## La3YIn4 (P4/mmm), point defect In_La[0] (8-fold site), 32-atom cell
r2SCAN results
average nearest-neighbor outward relaxation at the defect site: -0.206 angstrom
largest displacement of a host atom: 0.208 angstrom